According to PBE0, F on O's site next to Sr on Hf's site in HfO2 in Pca21 has an association energy for F_O• + Sr_Hf′′ ⇌ (F_O–Sr_Hf)′ (energy cost of separating the pair) of 0.86 eV and an association energy for F_O′ + Sr_Hf′′ ⇌ (F_O–Sr_Hf)′′′ (energy cost of separating the pair) of 0.41 eV.
At the r²SCAN level, a (111) slab of YbCu₄Cd in F4̄3m (outermost layer Cd, subsurface Cu) shows a work function of 4.30 eV.
According to r²SCAN+U, Mn₂FeMoO₆ in P1 has a ΔEf of -1.91 eV atom⁻¹.
According to r²SCAN with HSE06 band edges, Cu vacancy in Cu2O3 in Fdd2 (in equilibrium with the phases into which the crystal would decompose) has a defect formation energy with EF halfway between the VBM and CBM of 1.52 eV.
At the r²SCAN level, a (100) slab of NpOs₂ in Fd3̄m (outermost layer 2 Os, subsurface Np) shows a work function of 4.45 eV.
At the HSE06 level, a (110) slab of Ba₂NbWO₆ in Fm3̄m (outermost layer half a layer of O, subsurface Ba₂NbWO₂, from the bulk band edges) shows an EA of 3.42 eV.
According to r²SCAN+rVV10 with HSE06 band edges, Ga on Ge's site in Ge3SeS2 in P21/m (site 2e at 0.34 0.25 0.83, in the growth that favours it most) has a defect formation energy with EF halfway between the VBM and CBM of 0.58 eV.
According to r²SCAN, a (101̄1) slab of α-Cr₅Al₈ (outermost layer Al, subsurface 2 Al) has a work function of 4.31 eV.
At the HSE06 level, a random alloy of ZnSiAs₀.₅P₁.₅ in I4̄2d shows a calculated electronic band gap Eg with SOC included of 1.84 eV and a calculated Eg bowing factor of 0.36 eV.
According to HSE06, antisite nitrogen on the gallium sublattice in GaAl₇N₈ in Cm has a photoluminescence linewidth at 300 K for recombination of a valence-band hole with the defect in charge state -1 of 0.76 eV.
According to r²SCAN with HSE06 band edges, Cu2O in Pn-3m has a p-type Fermi-level pinning energy relative to the valence band maximum of -0.87 eV and a depth of the n-type pinning level below EC of 0.49 eV.
At the r²SCAN level, the (101) surface of CaWO4 in I41/a (ending in O over O, W and O) shows a surface energy of 0.87 J/m2.
According to r²SCAN, the (101) surface of LaAu2Si2 in I4/mmm (ending in Au over Si) has a work function of 4.81 eV.
At the DD-RSH-CAM level, antisite phosphorus on the indium sublattice in InP shows a zero-phonon transition energy for hole capture by the q = +1 defect of 0.97 eV, a lattice relaxation energy for hole capture by the +1 charge state of 0.32 eV, a mean energy of the phonons coupled to hole capture by a centre of charge +1 of 32 meV, a lower bound to the Huang-Rhys S factor for hole capture at a centre in charge state +1 of 10.0, a classical barrier for nonradiative hole capture in charge state +1 of 0.34 eV and an emission peak energy for radiative hole capture in charge state +1 of 0.66 eV.
According to r²SCAN, a beryllium substitutional on boron adjacent to a silicon substitutional on arsenic in cubic BAs in F4̄3m has an association energy for Be_B′ + Si_As′ ⇌ (Be_B–Si_As)′′ (energy cost of separating the pair) of -1.20 eV.
At the r²SCAN level, a (100) slab of MgAg₂Zn in Fm3̄m (outermost layer half a layer of MgZn, subsurface 2 Ag) shows a work function of 3.93 eV.